Computed values

Q: What does r2SCAN, harmonic give for ZnAlON (Pmc21)?
A: The lowest zone-centre optical mode frequency calculated with r2SCAN (negative if imaginary) is 106 cm-1, the ω$_{max}$(Γ) (r2SCAN, no LO-TO splitting) is 779 cm-1, the lowest phonon frequency at cell-doubling wave vectors from r2SCAN (negative values denote imaginary modes) is 87 cm-1, the r²SCAN minimum phonon frequency (negative if imaginary, otherwise set to 0) is 0 cm-1, the phonon cutoff frequency from r2SCAN is 904 cm-1 and the average phonon frequency (r2SCAN) is 426 cm-1.

Task: estimate the r2SCAN, harmonic result for hcp elemental iron.
Answer: lowest zone-centre optical mode frequency calculated with r2SCAN (negative if imaginary) -121 cm-1, ω$_{max}$(Γ) (r2SCAN, no LO-TO splitting) 322 cm-1, lowest phonon frequency at cell-doubling wave vectors from r2SCAN (negative values denote imaginary modes) -91 cm-1, r²SCAN minimum phonon frequency (negative if imaginary, otherwise set to 0) -121 cm-1 and phonon cutoff frequency from r2SCAN 322 cm-1

Q: What does r2SCAN, harmonic give for AgVF$_6$ (C2/m)?
A: The lowest zone-centre optical mode frequency calculated with r2SCAN (negative if imaginary) is -32 cm-1, the ω$_{max}$(Γ) (r2SCAN, no LO-TO splitting) is 640 cm-1, the lowest phonon frequency at cell-doubling wave vectors from r2SCAN (negative values denote imaginary modes) is -30 cm-1, the r²SCAN minimum phonon frequency (negative if imaginary, otherwise set to 0) is -32 cm-1 and the phonon cutoff frequency from r2SCAN is 722 cm-1.

Task: estimate the r2SCAN, harmonic result for Ca$_7$SnGe$_{16}$O$_{40}$ (C2).
Answer: lowest zone-centre optical mode frequency calculated with r2SCAN (negative if imaginary) 73 cm-1, ω$_{max}$(Γ) (r2SCAN, no LO-TO splitting) 876 cm-1, lowest phonon frequency at cell-doubling wave vectors from r2SCAN (negative values denote imaginary modes) 49 cm-1, r²SCAN minimum phonon frequency (negative if imaginary, otherwise set to 0) 0 cm-1, phonon cutoff frequency from r2SCAN 885 cm-1 and average phonon frequency (r2SCAN) 397 cm-1